Calculated properties

Within r2SCAN+rVV10, the Wulff shape of antipolar orthorhombic (Pbca) HfO2 (long axis a, with water at a chemical potential of -1.5 eV from a free molecule's energy at 0 K, built from the faces (001), (010), (011), (100), (201), (210), (211)) (remark: not checked against measurements) is found to have an area share of the (210) faces of 0.0 %.